Crystal  System  Method  Remark  Result
the reaction Hf(NH)Br4* → Hf(NH)Br3* + Br* on Hf/N-terminated HfN(100)  -  optB88-vdW//rev-vdW-DF2  this method puts whole depositions too far uphill  reaction energy (each species adsorbed separately) -0.67 eV
dissociation of adsorbed O$_2$ into 2 O adatoms on Rh(211) at an acetylacetonate coverage of 1.7 nm⁻²  1.78 nm² cell, acac: acetylacetonate  r2SCAN+rVV10//rev-vdW-DF2  not checked against measurements; an adsorbed state may be short-lived; the slab's lower magnetic state isn't used  reaction energy (each species adsorbed separately) -2.59 eV
amorphous SnO2  reaction Sn-O + HCl → Sn-Cl + H-O of one molecule with one Sn-O bond, at one 2.22 Å bond picked as typical, with the attacked Sn bonded to 7 O, and the leaving O to 3 Sn at angles of 113° and 139° to the bond  r2SCAN on r2SCAN+rVV10 geometries  the same calculation in r2SCAN+rVV10 missed its lab check on reaction energies; a learned potential made the glass; other bonds change too; the search is unsure in glasses with a metal; the molecule falls apart with no barrier; the attacked bond doesn't fully break  reaction energy (from the free gas and the empty glass, negative if favourable) 2.53 eV
dissociation of adsorbed Si(CH$_3$)$_3$ into adsorbed Si(CH$_3$)$_2$ and CH$_3$ on Al/Cu-terminated η2-CuAl(001) (axis setting b < c < a)  -  optB88-vdW//rev-vdW-DF2  not checked against measurements  reaction energy (each species adsorbed separately) -0.14 eV